DFT results

- amorphous InGaZnO4 of low density (5.53 g/cm³), O atom (neighbours Ga at 1.83 Å (which has 4 O), Zn at 1.88 Å (4 O), Zn at 1.92 Å (3 O); 2.6 Å from the defect) at interstitial H (charge 0; as H on metal; nearest metals Zn at 1.7 Å, Zn at 1.8 Å, Ga at 3.1 Å, Zn at 3.4 Å and Ga at 3.6 Å): HSE06 on r2SCAN geometries (remark: a learned potential made the glass; the structure isn't a minimum in HSE06; this form is never the stable one in HSE06) net s spin on the atom (in its PAW sphere) 0.003 electrons, net p spin on the atom (in its PAW sphere) 0.074 electrons